When AsCsPbSe3 [P2_13] is calculated with r2SCAN+rVV10, the computed VBM–CBM gap is 1.52 eV.

We ran r²SCAN on BaGdO [P21/m] and found that its computed VBM–CBM gap is 0.00 eV.